Computed values

Calculations on a pair made of La on the Hf site and W on the Hf site in monoclinic ordered Hf0.5Zr0.5O2 [Pc] (alloy with ordered site occupancy) with r2SCAN (remark: some electrons of La_Hf–W_Hf(-4) may be the host's own; some electrons of La_Hf–W_Hf(-5) may be the host's own; La_Hf–W_Hf(-5) may not be converged) yield a transition level above valence band (-4/-5) of 4.47 eV.